{"formula": "gaseous NbCl5(thf)⁻", "case": "doublet, anion of: pentachloro(tetrahydrofuran)niobium", "xc": "ωB97X-D3(BJ)", "θ_max(Cl–Nb–O) [°]": 180}